Computed values

[hybrid DFT (HSE06)] AgCd2GaS4 (space group I-42m), (100) facet, 14.4 Å thick layer: ionization potential (IP) = 6.95 eV
[MS0] TaW3Se6Te2 (space group P3m1), As_Se (site 6 of 6), 1 out of 18: density of states within about 0.4 eV of the Fermi energy = 0.350 states/eV per atom
[DFT-PBEsol] In3Ga5As8 (space group Fmm2), Sb_As (next to 4 Ga), 1 out of 16: ΔE_sub = 0.45 eV
[PET-OMat-S (machine-learned potential)] Li6S2Se (space group I4/mmm), (101) facet, 15.8 Å thick layer: surface energy = 0.43 J m-2
[DFT (r2SCAN)] Pt2Al3 (space group P-3m1), W_Pt, 1 out of 18: ΔE_sub = 4.79 eV
[DFT-PBEsol] Sc3CoPd2 (space group P4/mmm), Ni substituting for Co, 1 in 4 (remark: doubtful): total magnetic moment per cell = 1.371 Bohr magnetons
[DFT-PBEsol] Ag2Cu3 (space group I4/mmm): bulk modulus B0 = 143 GPa
[mTASK] FrAgS (space group Cmcm), (100) facet, 10.7 Å thick layer: ionization potential (IP) = 3.88 eV
[DFT (r2SCAN)] Zr2MnRh, thin (110)-oriented layer, thickness ≈ 11 Å, Ni substituted for the outermost Mn: density of states within about 0.2 eV of the Fermi energy = 0.469 states/eV per atom
[DFT (r2SCAN)] Sr3CaY2O6 (space group Cm): avg. distance from Ca to its 6 NNs = 2.457 Å, avg. distance from Sr to its 6 NNs = 2.556 Å
[DFT (r2SCAN)] AgRhSnS4 (space group Imma): computed widest gap in the density of states around EF = 0.881 eV, computed gap between the highest occupied and lowest unoccupied levels = 0.881 eV
[DFT (LDA)] Sr2MgGa3Sn4 (space group C222), neutral Sn vacancy (site 3 of 3), 30-atom cell: density of states within about 0.4 eV of the Fermi energy = 0.435 states/eV per atom
[BEEF-vdW] Ca4Ag3Bi8 (space group P-4m2), neutral Ag vacancy (site 3 of 3), 30-atom cell: density of states within about 0.4 eV of the Fermi energy = 0.567 states/eV per atom
[DFT-PBEsol] Sc3Ir3Ge2Si (space group P31m), V_Ge^{×}, 27-atom cell, μi = μi(pure element): ΔEf = 3.47 eV
[optB86b-vdW] CsKC2 (space group Pnma), (010) facet, 11.7 Å thick layer: ionization potential (IP) = 3.47 eV
[DFT (r2SCAN)] YNiIn2 (space group Cmcm), Mn_Ni, 1 out of 8: lattice parameter a = 4.355 Å, b = 10.54 Å, unit-cell parameter c = 7.271 Å, average distance from the impurity site to the 9 nearest atoms = 2.908 Å, ΔV/V (per-atom volumes) = 1.294 %